formula & system & method & remark & mean initial-state O 1s binding-energy shift (relative to the same atoms without the defect) [eV] \\
\hline
amorphous In-Ga-Zn oxide (In:Ga:Zn = 1:1:2) & 11 non-hydroxyl O atoms (those within 4 Å of the defect) at interstitial H (charge -1; as a hydroxyl; nearest metals Ga at 2.3 Å, Zn at 2.4 Å, In at 3.0 Å, Ga at 3.1 Å and In at 3.1 Å) & DFT-r2SCAN & not checked against measurements; a learned potential made the glass; it may ionize in a larger cell; metals trap two of the electrons, and in HSE06 such forms are almost never as stable as charge +1; without the cell's charged background, about 0.2 eV higher per unit of positive charge & -0.17 \\
In2O3 in the amorphous state & 13 O atoms (those within 4 Å of the defect) at an O vacancy holding one H (charge +1; as H on metal; the missing O was bonded to 4 In; nearest metals In at 2.0 Å, In at 2.3 Å, In at 2.4 Å, In at 2.8 Å and In at 4.0 Å) & DFT-r2SCAN & not checked against measurements; a learned potential made the glass; without the cell's charged background, about 0.2 eV higher per unit of positive charge & 0.11 \\
amorphous In-Zn oxide (In:Zn = 5:1) & 12 O atoms (those within 4 Å of the defect) at an O vacancy holding one H (charge +1; as H on metal; the missing O was bonded to 3 In and 1 Zn; nearest metals In at 1.8 Å, In at 2.0 Å, Zn at 2.2 Å, In at 2.4 Å and In at 3.4 Å) & DFT-r2SCAN & not checked against measurements; a learned potential made the glass; includes a lasting rearrangement of the glass; without the cell's charged background, about 0.2 eV higher per unit of positive charge & 0.10 \\
Ga2O3 in the amorphous state & 13 O atoms (those within 4 Å of the defect) at an O vacancy (charge +2; the missing O was bonded to 3 Ga; nearest metals Ga at 2.3 Å, Ga at 2.3 Å, Ga at 2.5 Å, Ga at 3.1 Å and Ga at 3.1 Å) & DFT-r2SCAN & not checked against measurements; a learned potential made the glass; without the cell's charged background, about 0.2 eV higher per unit of positive charge & 0.64 \\